Calculated properties

1. WSeTe (C2/m): r2SCAN+D3(BJ) mean spacing of neighbouring layers 6.809 Å
2. IrCo3Te8 (#12): r2SCAN+rVV10 mean spacing of neighbouring layers 5.507 Å
3. Hf2PtSe3Te3 (#8): HSE06+D3 mean spacing of neighbouring layers 6.434 Å
4. TiCl3 (#15): r2SCAN+D3(BJ) mean spacing of neighbouring layers 5.880 Å
5. ScTeSe4 (#12): r2SCAN+D3(BJ) mean spacing of neighbouring layers 5.992 Å
6. HfSTe (#6): r2SCAN+D3(BJ) mean spacing of neighbouring layers 6.566 Å
7. Sb2SSeTe (#12): r2SCAN+D3(BJ) mean spacing of neighbouring layers 9.843 Å
8. Hf4ZrSe8Te2 (#8): r2SCAN+D3(BJ) mean spacing of neighbouring layers 6.362 Å
9. In6Ga2TeSe7 (#8): HSE06+D3 mean spacing of neighbouring layers 8.576 Å
10. Sn4GeS4Se6 (#8): r2SCAN+D3(BJ) mean spacing of neighbouring layers 6.137 Å
11. TaWS3Se (Pm): r2SCAN+D3(BJ) mean spacing of neighbouring layers 6.182 Å
12. ordered PtSe1.5Te0.5 (#10): r2SCAN+rVV10 mean spacing of neighbouring layers 10.52 Å